Relaxed structures from a DFT study of these cases:
- an N vacancy with added 2 H near the interface of Al2O3 on Al0.25Ga0.75N(0001)
- an N vacancy near the interface of Al2O3 on Al0.25Ga0.75N(0001)

They can include metastable forms and reference structures, such as a clean host or a free molecule. Learned potentials proposed many of the starting structures, and made any amorphous part.

A periodic cell (Al71Ga56H6N74O79, charge +1), relaxed in r2SCAN:
286
Lattice="11.4785 0 0 -0.4415 11.47 0 -0.3357 -0.4538 23.5157" pbc="T T T"
N 3.494 0.885 0.019
N 5.583 3.18 0.033
N 8.73 2.402 0.139
N 2.532 4.002 0.111
N 10.951 4.797 0.101
N 7.85 5.497 0.059
N 0.808 10.096 0.066
N 0.361 1.686 0.183
N 4.711 6.298 0.208
N 6.923 8.599 0.191
N 6.541 0.162 0.321
N 1.744 7.087 0.286
N 10.045 7.846 0.321
N 3.951 9.334 0.266
N 9.122 10.924 0.322
Al 5.18 1.462 0.711
Ga 2.182 2.184 0.707
Ga 10.482 3.009 0.732
Ga 7.358 3.721 0.668
Ga 4.323 4.465 0.748
Ga 1.221 5.253 0.785
Ga 9.578 6.001 0.795
Ga 6.548 6.762 0.762
Ga 0.356 8.357 0.839
Ga 2.571 10.626 0.764
Ga 10.961 11.348 0.794
Al 8.295 0.725 0.863
Al 3.492 7.582 0.852
Ga 8.677 9.098 0.885
Al 5.666 9.837 0.865
N 8.258 0.69 2.74
N 5.18 1.403 2.655
N 2.157 2.176 2.685
N 10.529 2.972 2.691
N 7.414 3.731 2.669
N 4.318 4.494 2.71
N 1.246 5.306 2.742
N 6.538 6.798 2.717
N 10.958 11.383 2.741
N 9.624 6.019 2.751
N 3.407 7.58 2.759
N 0.398 8.317 2.782
N 8.739 9.1 2.803
N 5.657 9.893 2.77
N 2.565 10.671 2.751
Al 6.521 0.206 3.301
Al 3.452 0.956 3.313
Ga 0.377 1.707 3.348
Ga 8.751 2.482 3.334
Ga 5.654 3.206 3.286
Ga 2.552 3.979 3.327
Ga 7.848 5.503 3.336
Ga 4.773 6.278 3.313
Al 1.673 7.046 3.345
Ga 10.957 4.747 3.361
Ga 10.077 7.81 3.365
Ga 6.977 8.57 3.369
Ga 3.873 9.377 3.374
Ga 0.802 10.123 3.383
Ga 9.175 10.9 3.378
N 6.559 0.213 5.192
N 3.422 0.941 5.226
N 5.674 3.233 5.239
N 1.649 7.034 5.239
N 0.338 1.729 5.316
N 8.811 2.487 5.296
N 2.556 3.988 5.289
N 10.936 4.706 5.325
N 7.831 5.553 5.291
N 4.827 6.312 5.269
N 10.055 7.842 5.32
N 7.03 8.554 5.32
N 0.822 10.142 5.334
N 9.186 10.846 5.336
N 3.849 9.409 5.472
Ga 3.413 7.481 5.828
Ga 5.768 9.913 5.822
Ga 8.317 0.704 5.911
Ga 5.207 1.455 5.852
Al 10.526 2.962 5.944
Ga 7.443 3.743 5.891
Ga 4.347 4.505 5.852
Ga 1.218 5.254 5.928
Ga 9.622 6.029 5.904
Al 6.556 6.808 5.886
Ga 0.354 8.338 5.927
Al 8.767 9.088 5.917
Al 2.497 10.736 5.892
Ga 11.389 -0.066 5.968
Ga 2.116 2.21 5.963
Al 3.901 9.38 7.676
N 5.24 1.481 7.768
N 7.48 3.717 7.842
N 4.301 4.526 7.788
N 9.638 6.016 7.847
N 6.552 6.822 7.774
N 3.432 7.601 7.803
N 8.766 9.098 7.814
N 5.655 9.901 7.788
N 2.584 10.676 7.834
N -0.037 -0.05 7.931
N 8.314 0.713 7.869
N 10.532 2.901 7.858
N 1.261 5.244 7.9
N 0.363 8.328 7.875
N 2.104 2.236 7.959
Ga 5.668 3.268 8.391
Al 2.601 4.006 8.412
Ga 4.782 6.323 8.39
Ga 6.977 8.623 8.429
Ga 6.526 0.216 8.477
Al 8.774 2.455 8.452
Ga 10.92 4.718 8.494
Ga 7.861 5.531 8.454
Ga 1.682 7.064 8.495
Ga 10.064 7.793 8.496
Ga 0.826 10.098 8.548
Ga 9.203 10.885 8.493
Ga 3.534 1.006 8.627
Al 0.366 1.687 8.574
H 3.393 9.676 9.717
N 8.766 2.466 10.334
N 5.608 3.317 10.324
N 2.726 4.17 10.316
N 4.766 6.359 10.308
N 6.416 0.224 10.434
N 7.797 5.535 10.402
N 10.008 7.729 10.443
N 6.883 8.718 10.36
N 9.133 10.851 10.438
N 0.224 1.632 10.51
N 10.872 4.685 10.467
N 1.68 7.031 10.467
N 0.759 9.962 10.511
H 2.575 3.232 10.68
N 3.717 9.518 10.67
Ga 4.945 1.54 10.819
Ga 7.398 3.704 10.903
Ga 1.204 5.214 10.899
Ga 6.509 6.885 10.945
Al 4.462 4.641 10.962
Ga 3.456 7.583 11.032
Ga 8.694 9.08 11.008
Al 5.579 9.955 11.02
Ga 8.228 0.7 11.056
Al 10.441 2.924 11.056
Ga 0.271 8.185 11.146
Ga 9.517 5.98 11.176
Ga 10.853 11.184 11.201
Ga 1.837 1.374 11.544
Al 2.268 10.518 11.48
H 8.294 0.676 12.588
O 7.317 3.331 12.728
O 4.771 4.764 12.718
O 1.156 5.024 12.716
O 6.627 7.304 12.717
O 4.62 2.027 12.761
O 3.888 7.43 12.81
O 9.067 8.933 12.822
O 5.39 9.849 12.76
O 10.372 2.991 12.874
O 9.02 6.074 13.014
O -0.233 10.683 13.014
O 1.791 2.51 13.066
O 0.231 7.863 13.052
O 2.591 10.538 13.204
Al 5.665 3.344 13.572
Al 8.176 7.61 13.568
Al 8.731 2.829 13.748
Al 0.442 3.637 13.712
Al 5.364 8.21 13.722
Al 3.995 5.966 13.832
Al 0.841 6.38 13.809
Al 4.25 10.625 13.889
Al 3.269 2.207 14.006
Al 10.562 9.159 13.989
Al 1.133 11.123 14.32
O 8.656 1.256 14.622
O -0.358 5.31 14.592
O 2.408 6.154 14.671
O 5.488 0.416 14.806
O 4.127 3.588 14.818
Al 9.336 5.669 14.814
O 6.989 8.502 14.762
O 5.13 6.699 14.929
O 4.361 9.232 14.934
O 9.629 7.576 14.991
O 0.394 0.774 15.092
O 3.016 0.781 15.065
O 6.655 2.898 15.059
O 9.014 3.919 15.059
O 9.446 10.173 15.131
O 0.701 9.604 15.177
Al 10.124 0.429 15.288
Al 7.009 1.076 15.432
O 0.834 3.35 15.434
O 7.545 5.83 15.53
Al 7.98 9.521 15.862
Al 6.519 7.193 16.036
Al 7.482 4.116 16.174
Al 4.462 0.774 16.362
Al -0.11 4.733 16.361
Al 2.356 6.356 16.437
O 7.224 10.99 16.406
Al 0.532 1.92 16.569
Al 4.34 3.884 16.577
Al 4.048 9.013 16.612
O 10.277 1.284 16.798
O 9.756 5.672 16.822
O 2.522 8.099 16.752
Al 0.979 9.077 16.819
O 0.726 6.171 16.857
Al 9.653 7.456 16.923
O 6.125 1.34 17.029
O 7.989 8.143 16.992
O 3.807 2.299 17.141
O 5.922 4.428 17.22
O 5.32 7.908 17.246
O 3.256 5.119 17.305
O 10.792 8.768 17.332
O 3.933 10.666 17.298
O -0.22 3.407 17.577
O 8.466 3.701 17.673
Al 7.134 0.29 17.931
O 1.494 1.321 18.005
Al 9.583 2.385 17.969
O 1.565 9.8 18.385
Al 9.071 5.239 18.568
O 8.459 1.1 18.657
Al 3.271 2.243 18.825
O 9.717 7.092 18.875
Al 5.886 4.539 19.046
Al 5.069 7.568 18.969
Al 10.264 9.205 18.999
Al 1.509 -0.085 19.11
O 5.882 10.703 19.09
O 2.1 3.588 19.23
O 8.667 10.016 19.212
Al 4.069 10.571 19.22
O -0.643 10.918 19.195
Al 0.269 3.342 19.349
Al 2.917 5.219 19.253
O 4.643 5.908 19.322
O 3.741 8.725 19.259
O 1.677 6.558 19.356
O 3.392 0.53 19.474
O 10.53 2.055 19.494
O 4.791 3.186 19.535
O 10.634 4.829 19.522
Al 1.943 8.359 19.539
Al 9.828 0.383 19.561
O 7.515 5.124 19.577
Al -0.187 6.566 19.703
Al 7.092 9.61 19.73
O 6.497 8.01 19.819
O 0.114 8.421 19.965
O 1.578 -0.346 21.026
O 6.705 1.981 21.218
O 0.535 3.501 21.226
O 3.028 5.044 21.181
O 3.976 10.527 21.195
O 9.282 0.521 21.289
O 3.402 2.201 21.431
Al 5.224 2.849 21.415
O 5.784 4.674 21.434
O 2.047 8.581 21.357
Al 3.178 0.376 21.547
O 8.92 3.765 21.466
Al 7.581 5.046 21.508
O 10.821 6.286 21.467
O 7.22 9.682 21.502
O 8.014 6.843 21.607
O 4.816 7.559 21.601
O 10.015 9.195 21.617
Al 0.47 9.516 21.629
Al 2.231 3.55 21.743
Al 10.582 4.46 21.692
Al 8.328 2.034 21.755
Al 4.459 5.811 21.849
Al 6.621 7.993 21.755
Al 3.667 8.922 21.912
Al 9.626 7.455 22.009
Al 8.74 10.393 22.02
H 0.019 1.209 22.676
H 6.235 -0.324 22.81
H 1.386 6.658 22.779

A periodic cell (Al71Ga56H6N74O79, net moment 1 μB), relaxed in r2SCAN:
286
Lattice="11.4785 0 0 -0.4415 11.47 0 -0.3357 -0.4538 23.5157" pbc="T T T"
N 3.498 0.89 0.011
N 5.586 3.18 0.014
N 7.853 5.498 0.047
N 0.802 10.094 0.048
N 8.733 2.403 0.133
N 2.526 4 0.111
N 10.961 4.795 0.132
N 0.364 1.682 0.184
N 4.724 6.295 0.165
N 6.932 8.599 0.169
N 3.956 9.337 0.239
N 6.547 0.165 0.297
N 1.745 7.079 0.261
N 10.054 7.844 0.309
N 9.123 10.926 0.306
Al 5.186 1.457 0.717
Ga 2.187 2.179 0.725
Ga 7.36 3.72 0.678
Ga 4.327 4.47 0.745
Ga 10.486 2.997 0.754
Ga 1.236 5.256 0.819
Ga 9.579 6.005 0.814
Ga 6.545 6.766 0.766
Al 3.499 7.572 0.828
Ga 0.368 8.349 0.844
Al 5.676 9.835 0.848
Ga 2.57 10.622 0.754
Ga 10.963 11.339 0.801
Al 8.295 0.72 0.867
Ga 8.68 9.094 0.887
N 5.195 1.376 2.65
N 8.267 0.667 2.737
N 2.172 2.151 2.687
N 10.538 2.951 2.697
N 7.421 3.711 2.662
N 4.329 4.476 2.697
N 6.54 6.776 2.716
N 3.416 7.537 2.712
N 5.681 9.867 2.724
N 2.569 10.648 2.704
N 10.97 11.353 2.736
N 1.259 5.285 2.759
N 9.631 5.996 2.757
N 0.415 8.284 2.78
N 8.747 9.07 2.798
Al 6.532 0.156 3.313
Al 3.464 0.911 3.318
Ga 8.756 2.458 3.344
Ga 5.659 3.185 3.294
Ga 2.571 3.953 3.345
Ga 4.769 6.261 3.347
Ga 3.889 9.34 3.331
Ga 0.389 1.677 3.356
Ga 10.971 4.726 3.385
Ga 7.851 5.482 3.353
Al 1.705 7.024 3.376
Ga 10.092 7.787 3.381
Ga 6.974 8.554 3.393
Ga 0.828 10.093 3.39
Ga 9.188 10.869 3.382
N 6.576 0.121 5.196
N 3.445 0.857 5.22
N 5.681 3.196 5.236
N 0.351 1.684 5.307
N 8.82 2.444 5.294
N 2.576 3.931 5.29
N 10.962 4.669 5.339
N 7.846 5.503 5.301
N 4.822 6.272 5.302
N 1.697 6.994 5.272
N 10.071 7.797 5.328
N 7.026 8.51 5.338
N 3.872 9.343 5.273
N 0.861 10.086 5.329
N 9.215 10.793 5.325
Ga 5.235 1.393 5.823
Ga 8.334 0.641 5.895
Al 10.543 2.917 5.949
Ga 7.446 3.691 5.911
Ga 4.347 4.459 5.895
Ga 9.638 5.984 5.924
Al 6.56 6.755 5.903
Ga 3.46 7.543 5.918
Ga 0.385 8.287 5.94
Al 8.77 9.042 5.921
Ga 5.666 9.816 5.886
Al 2.593 10.596 5.905
Ga 2.147 2.138 5.959
Ga 1.262 5.207 5.963
Ga -0.49 11.349 5.957
N 5.299 1.393 7.72
N 8.374 0.654 7.84
N 4.298 4.423 7.838
N 6.567 6.73 7.788
N 8.793 9.039 7.815
N 5.626 9.792 7.827
N 2.618 10.543 7.787
N -0.006 -0.105 7.909
N 2.128 2.136 7.924
N 10.544 2.853 7.855
N 7.481 3.643 7.864
N 1.299 5.155 7.938
N 9.653 5.957 7.868
N 3.469 7.567 7.869
N 0.392 8.262 7.891
Ga 6.596 0.112 8.408
Ga 5.665 3.154 8.42
Ga 4.785 6.231 8.412
Ga 7.001 8.539 8.419
Ga 3.565 0.851 8.537
Al 8.794 2.392 8.459
Al 2.606 3.864 8.527
Ga 10.95 4.661 8.508
Ga 7.875 5.452 8.474
Ga 1.72 6.986 8.516
Ga 10.099 7.739 8.502
Al 3.89 9.33 8.469
Ga 0.872 10.055 8.52
Ga 9.252 10.827 8.485
Al 0.389 1.634 8.559
N 6.605 0.053 10.342
N 4.775 6.197 10.33
N 8.775 2.408 10.353
N 5.561 3.1 10.381
N 2.649 3.832 10.438
N 7.826 5.419 10.433
N 6.977 8.57 10.355
N 3.868 9.393 10.38
N 9.266 10.802 10.431
N 0.254 1.637 10.484
N 10.901 4.639 10.478
N 1.721 6.956 10.495
N 10.098 7.693 10.46
N 0.916 10.021 10.499
Ga 4.982 1.179 10.663
Ga 7.352 3.585 10.916
Ga 1.273 5.099 10.915
Ga 6.52 6.752 10.948
Al 5.655 9.816 10.919
Ga 8.325 0.601 11.033
Al 10.457 2.886 11.044
Al 4.363 4.448 10.968
Ga 3.519 7.538 10.994
Ga 8.775 9.039 10.969
Ga -0.013 -0.204 11.149
Ga 0.385 8.217 11.114
Al 2.595 10.772 11.07
Ga 9.564 5.929 11.157
Ga 2.095 1.92 11.278
H 8.365 0.632 12.576
O 4.74 4.793 12.698
O 6.652 7.193 12.731
O 5.487 9.721 12.683
O 7.244 3.332 12.792
O 1.064 5.084 12.755
O 3.849 7.387 12.827
O 9.081 8.941 12.813
O 10.333 3.027 12.889
O 1.686 2.561 13.044
O 9.093 6.076 13.035
O 2.644 10.405 13.04
O -0.201 10.763 12.998
O 0.258 7.955 13.088
H 2.41 9.473 13.238
O 4.383 2.303 13.337
Al 8.194 7.608 13.537
H 4.748 1.446 13.619
Al 8.717 2.88 13.716
Al 5.623 3.557 13.666
Al 0.411 3.659 13.712
Al 5.359 8.103 13.668
Al 4.387 10.563 13.736
Al 0.764 6.427 13.832
Al 3.906 5.886 13.934
Al 10.564 9.261 13.909
Al 1.452 -0.135 14.293
Al 2.818 2.631 14.43
O 8.55 1.346 14.643
O 5.44 0.43 14.692
O -0.349 5.228 14.721
O 2.298 6.31 14.723
O 6.984 8.509 14.724
Al 9.301 5.681 14.83
O 3.936 4.15 14.923
O 5.099 6.723 14.943
O 4.348 9.247 14.861
O 0.235 0.937 15.016
O 9.644 7.582 15.006
O 2.881 0.869 15.073
O 8.921 3.943 15.067
O 9.42 10.233 15.086
O 6.464 3.008 15.175
O 0.737 9.801 15.183
Al 10.011 0.497 15.294
Al 6.919 1.152 15.413
O 1.267 3.272 15.354
O 7.516 5.876 15.54
Al 7.948 9.564 15.801
Al 6.491 7.244 16.024
Al 7.42 4.188 16.212
Al 4.353 0.812 16.3
O 7.186 11.038 16.348
Al 0.53 1.976 16.529
Al -0.195 4.952 16.509
Al 2.294 6.481 16.476
Al 4.032 9.066 16.547
Al 4.322 4.105 16.648
O 2.488 8.216 16.742
O 10.245 1.311 16.816
O 9.685 5.756 16.848
Al 0.965 9.223 16.815
Al 9.633 7.557 16.911
O 6.024 1.314 16.993
O 3.779 2.439 17.03
O 0.664 6.352 16.96
O 7.965 8.223 16.972
O 5.29 7.97 17.23
O 3.881 10.71 17.235
O 5.909 4.57 17.314
O 10.773 8.877 17.316
O -0.189 3.458 17.43
O 3.206 5.29 17.396
O 8.44 3.768 17.676
Al 7.086 0.303 17.889
Al 9.51 2.422 17.938
O 1.481 1.366 17.962
O 1.555 9.878 18.404
O 8.396 1.142 18.627
Al 9.034 5.317 18.586
Al 3.26 2.307 18.752
O 9.698 7.191 18.874
Al 5.048 7.622 18.958
Al 10.245 9.26 19.005
O 5.846 10.717 19.048
Al 1.495 -0.014 19.117
O 2.077 3.638 19.177
Al 5.869 4.604 19.152
O 3.721 8.773 19.244
O 8.642 10.083 19.182
Al 4.027 10.615 19.184
O -0.661 10.983 19.203
Al 0.253 3.405 19.294
Al 2.889 5.281 19.287
O 3.381 0.599 19.412
O 10.496 2.133 19.42
O 10.665 4.905 19.366
O 4.624 5.974 19.396
O 1.668 6.616 19.397
Al 9.793 0.435 19.524
O 4.757 3.22 19.506
Al 1.93 8.418 19.538
O 7.528 5.172 19.609
Al -0.195 6.621 19.677
Al 7.074 9.647 19.708
O 6.495 8.042 19.79
O 0.107 8.473 19.953
O 1.571 -0.292 21.02
O 6.714 2.028 21.188
O 0.522 3.55 21.182
O 3.011 5.054 21.183
O 3.954 10.575 21.159
O 9.28 0.558 21.261
O 2.042 8.636 21.345
O 3.391 2.225 21.428
Al 5.213 2.853 21.431
O 5.787 4.685 21.378
O 10.786 6.276 21.425
O 8.947 3.788 21.457
Al 7.595 5.068 21.535
O 7.208 9.718 21.478
Al 3.167 0.41 21.569
O 8.009 6.87 21.6
O 4.816 7.6 21.582
O 9.996 9.215 21.589
Al 0.464 9.554 21.627
Al 6.621 8.022 21.746
Al 8.328 2.06 21.76
Al 2.214 3.565 21.754
Al 10.593 4.468 21.766
Al 4.46 5.842 21.808
Al 3.667 8.962 21.897
Al 9.622 7.472 22.003
Al 8.733 10.423 22.005
H 0.024 1.202 22.678
H 6.245 -0.309 22.787
H 1.374 6.636 22.756

A periodic cell (Al71Ga56H6N74O79, net moment 1 μB), relaxed in r2SCAN:
286
Lattice="11.4785 0 0 -0.4415 11.47 0 -0.3357 -0.4538 23.5157" pbc="T T T"
N 3.489 0.882 0.011
N 5.574 3.174 0.021
N 8.717 2.397 0.144
N 2.526 3.997 0.125
N 10.942 4.797 0.12
N 7.836 5.492 0.058
N 0.798 10.085 0.054
N 0.351 1.68 0.187
N 4.707 6.285 0.201
N 6.917 8.586 0.181
N 6.535 0.158 0.304
N 1.732 7.076 0.273
N 10.034 7.843 0.329
N 3.948 9.322 0.252
N 9.111 10.915 0.329
Al 5.174 1.453 0.722
Ga 2.175 2.175 0.724
Ga 10.471 3.003 0.75
Ga 7.345 3.717 0.688
Ga 4.32 4.458 0.77
Ga 1.216 5.252 0.812
Ga 9.562 5.999 0.817
Ga 6.534 6.758 0.786
Al 3.482 7.566 0.848
Ga 2.563 10.616 0.758
Ga 10.955 11.336 0.804
Al 8.281 0.716 0.876
Ga 0.352 8.345 0.854
Ga 8.661 9.088 0.905
Al 5.665 9.831 0.858
N 8.24 0.677 2.747
N 5.171 1.387 2.655
N 2.149 2.161 2.687
N 10.513 2.964 2.696
N 7.394 3.721 2.675
N 4.311 4.482 2.718
N 6.517 6.788 2.733
N 3.393 7.547 2.729
N 5.66 9.882 2.736
N 2.55 10.658 2.708
N 10.947 11.363 2.739
N 1.236 5.296 2.756
N 9.605 6.006 2.763
N 0.391 8.295 2.789
N 8.72 9.081 2.813
Al 6.504 0.174 3.327
Al 3.442 0.924 3.323
Ga 0.363 1.691 3.349
Ga 8.731 2.47 3.347
Ga 5.635 3.188 3.314
Ga 2.545 3.965 3.343
Ga 3.868 9.353 3.341
Ga 10.947 4.739 3.381
Ga 7.826 5.493 3.363
Ga 4.747 6.271 3.358
Al 1.68 7.034 3.38
Ga 10.066 7.798 3.385
Ga 6.948 8.568 3.406
Ga 0.807 10.106 3.391
Ga 9.161 10.883 3.386
N 6.532 0.161 5.214
N 3.41 0.885 5.224
N 0.312 1.711 5.297
N 8.783 2.471 5.297
N 5.645 3.21 5.26
N 2.544 3.96 5.287
N 10.93 4.698 5.336
N 7.81 5.533 5.311
N 4.793 6.297 5.311
N 1.666 7.018 5.275
N 10.035 7.826 5.331
N 6.99 8.542 5.349
N 3.843 9.371 5.283
N 0.829 10.113 5.328
N 9.173 10.822 5.33
Ga 11.391 -0.093 5.944
Ga 8.291 0.671 5.908
Ga 5.184 1.415 5.871
Ga 2.106 2.168 5.945
Al 10.505 2.948 5.937
Ga 7.411 3.719 5.916
Ga 4.314 4.486 5.898
Ga 9.605 6.013 5.922
Al 6.526 6.79 5.914
Ga 3.431 7.57 5.917
Ga 0.351 8.315 5.933
Al 8.732 9.073 5.925
Ga 5.637 9.856 5.898
Al 2.559 10.627 5.907
Ga 1.229 5.232 5.958
N 5.208 1.427 7.788
N 10.496 2.901 7.839
N 4.26 4.464 7.839
N 6.524 6.787 7.802
N 8.748 9.081 7.82
N 5.596 9.857 7.835
N 2.582 10.583 7.786
N -0.054 -0.067 7.892
N 8.314 0.698 7.856
N 2.062 2.195 7.898
N 7.438 3.689 7.866
N 1.261 5.196 7.936
N 9.614 6 7.864
N 3.439 7.604 7.87
N 0.351 8.3 7.88
Ga 5.625 3.196 8.436
Ga 4.748 6.264 8.418
Ga 6.953 8.603 8.438
Al 3.867 9.376 8.449
Ga 6.533 0.175 8.467
Al 0.328 1.677 8.52
Al 8.753 2.44 8.453
Al 2.569 3.905 8.509
Ga 10.908 4.705 8.499
Ga 7.834 5.505 8.468
Ga 1.681 7.029 8.495
Ga 10.058 7.784 8.492
Ga 0.832 10.097 8.498
Ga 9.205 10.873 8.481
Ga 3.464 0.897 8.594
N 8.762 2.475 10.338
N 4.736 6.233 10.35
N 3.863 9.43 10.345
N 6.569 0.157 10.407
N 0.203 1.671 10.448
N 5.566 3.19 10.375
N 2.626 3.852 10.432
N 7.788 5.513 10.423
N 10.059 7.756 10.447
N 6.918 8.669 10.379
N 9.232 10.854 10.428
N 10.867 4.7 10.475
N 1.692 6.996 10.474
N 0.887 10.062 10.464
Ga 5.03 1.323 10.92
Ga 7.359 3.671 10.898
Ga 1.247 5.134 10.879
Ga 6.474 6.841 10.947
Ga 3.489 7.602 10.921
Ga 8.317 0.676 11.041
Al 10.438 2.942 11.034
Al 4.344 4.481 10.991
Ga 8.732 9.099 10.965
Al 5.594 9.929 10.994
Al 2.598 10.757 11.039
Ga -0.044 -0.186 11.133
Ga 2.09 1.855 11.055
Ga 9.523 6.002 11.149
Ga 0.353 8.265 11.082
H 8.383 0.726 12.58
O 1.138 5.076 12.724
O 6.523 7.362 12.721
O 4.753 2.071 12.823
O 7.322 3.42 12.758
O 4.701 4.796 12.764
O 3.792 7.581 12.782
O 9.018 8.974 12.809
O 5.329 9.985 12.761
O 10.36 3.073 12.877
O 2.549 10.194 12.897
O 8.966 6.146 13.006
O 0.232 7.945 13.027
H 2.627 9.219 12.983
O -0.27 10.716 12.988
O 1.641 2.535 13.362
Al 8.089 7.667 13.513
Al 5.686 3.413 13.614
Al 8.734 2.908 13.743
Al 5.3 8.369 13.699
Al 0.322 3.84 13.761
Al 3.972 6.102 13.772
Al 0.844 6.47 13.767
H 1.133 1.828 13.875
Al 3.345 2.168 13.893
Al 10.503 9.176 13.917
Al 4.147 10.847 13.881
Al 1.088 11.036 14.169
O 3.102 0.508 14.547
O 8.711 1.336 14.633
O -0.381 5.442 14.592
O 2.395 6.216 14.654
O 6.956 8.592 14.748
O 4.125 3.501 14.845
Al 9.295 5.763 14.783
O 5.544 0.476 14.93
O 5.071 6.835 14.911
O 4.246 9.379 14.895
O 0.489 0.85 15.022
O 9.588 7.645 14.994
O 6.695 2.944 15.097
O 9.028 4.008 15.057
O 9.482 10.237 15.103
Al 10.183 0.488 15.241
O 0.73 9.61 15.156
Al 7.097 1.146 15.469
O 0.679 3.44 15.473
O 7.501 5.883 15.537
Al 8.015 9.566 15.827
Al 6.49 7.27 16.003
Al 7.499 4.168 16.197
Al -0.18 4.801 16.399
Al 2.348 6.357 16.426
O 7.291 11.038 16.412
Al 4.713 0.78 16.521
Al 0.531 1.997 16.599
Al 4.343 3.859 16.569
Al 4.033 9.05 16.576
O 2.529 8.105 16.746
O 10.329 1.314 16.774
O 9.72 5.73 16.843
Al 0.979 9.081 16.802
O 0.718 6.203 16.88
Al 9.626 7.512 16.927
O 7.973 8.209 16.982
O 6.275 1.406 17.132
O 3.829 2.225 17.108
O 5.916 4.423 17.228
O 5.31 7.964 17.231
O 3.24 5.092 17.274
O 10.788 8.804 17.321
O 3.995 10.683 17.337
O -0.229 3.45 17.627
O 8.496 3.717 17.677
Al 7.25 0.273 17.975
O 1.526 1.326 17.972
Al 9.632 2.408 17.986
O 1.579 9.806 18.361
Al 9.057 5.27 18.588
O 8.541 1.126 18.685
Al 3.255 2.234 18.811
O 9.712 7.15 18.89
Al 5.067 7.582 18.95
Al 10.268 9.212 19.004
Al 1.533 -0.084 19.096
Al 5.873 4.545 19.055
O 5.928 10.711 19.107
O 2.094 3.591 19.205
O 8.677 10.04 19.204
O -0.621 10.925 19.188
Al 2.919 5.217 19.251
O 4.633 5.919 19.283
O 3.752 8.741 19.269
Al 4.109 10.576 19.265
Al 0.27 3.399 19.388
O 1.684 6.564 19.359
O 3.404 0.527 19.465
O 10.595 2.062 19.517
O 4.765 3.188 19.508
O 10.618 4.872 19.526
Al 1.955 8.369 19.533
Al 9.88 0.403 19.602
O 7.508 5.132 19.575
Al -0.187 6.594 19.715
Al 7.119 9.584 19.73
O 6.503 7.996 19.802
O 0.131 8.438 19.957
O 1.588 -0.346 21.016
O 6.708 1.997 21.196
O 0.545 3.564 21.236
O 3.038 5.037 21.17
O 3.988 10.534 21.199
O 9.291 0.525 21.307
O 2.056 8.589 21.346
O 3.392 2.205 21.422
Al 5.218 2.845 21.428
O 5.777 4.672 21.404
O 8.926 3.769 21.467
Al 7.576 5.042 21.524
O 10.825 6.307 21.477
O 7.232 9.663 21.496
Al 3.174 0.379 21.566
O 8.017 6.835 21.601
O 4.819 7.551 21.585
O 10.01 9.197 21.6
Al 0.476 9.516 21.631
Al 10.578 4.484 21.735
Al 8.322 2.039 21.771
Al 2.236 3.56 21.771
Al 6.621 7.98 21.763
Al 4.459 5.808 21.859
Al 3.673 8.918 21.912
Al 9.619 7.464 22.024
Al 8.738 10.39 22.035
H 0.008 1.203 22.681
H 6.228 -0.316 22.795
H 1.358 6.642 22.769
